Calculated properties

1. MgO (space group Fm-3m, cubic), substitutional C impurity at the Mg site (C_Mg), q = +2, C displaced from the lattice site after relaxation: DFT-r2SCAN distance from C to O (the 3 nearest O among the neighbors of C and of its starting site) 1.30 Å, stretching force constant between C and O (the 3 nearest O among the neighbors of C and of its starting site) 32.5 eV/Å², distance from C to O (the 4th to 6th nearest O among the neighbors of C and of its starting site) 2.88 Å, stretching force constant between C and O (the 4th to 6th nearest O among the neighbors of C and of its starting site) -1.3 eV/Å²
2. β-Ga2O3 (space group C2/m, monoclinic), substitutional C impurity at the O site (C_O), three-coordinate oxygen site adjoining two Ga-centered tetrahedra, defect charge +4, carbon displaced on relaxation, akin to a vacancy-interstitial complex: DFT-PBEsol distance from C to O (the nearest O among the neighbors of C and of its starting site) 1.26 Å, distance from C to O (the 2nd nearest O among the neighbors of C and of its starting site) 1.35 Å, distance from C to Ga (the nearest Ga among the neighbors of C and of its starting site) 2.07 Å, distance from C to Ga (the 2nd nearest Ga among the neighbors of C and of its starting site) 2.62 Å, distance from C to Ga (the 3rd nearest Ga among the neighbors of C and of its starting site) 3.76 Å